Simulation summary

At the r2SCAN+rVV10 level, the (101) facet of Ba₂Ag₂Sn (C2/c, monoclinic) shows an electron work function of 2.7 eV.